Calculated properties

Ti3Ta3C4Si2 in #156 by MS1 -> density of states within about 0.4 eV of the Fermi energy 0.341 states/eV per atom